Simulation summary

## wurtzite zinc(II) oxide (space group #186), Ag replacing Zn next to N replacing O (Ag_Zn–N_O), charge -1, spin 1/2, about C3v symmetry, nucleus: Zn with 4 O at 1.97 to 2.01 Å, 2.96 Å from the atom with the most spin
r²SCAN on HSE06 geometries results
⁶⁷Zn electric quadrupole coupling e²qQ/h: 6.70 MHz
spin density integrated over the atom's Voronoi cell: 0.004 electrons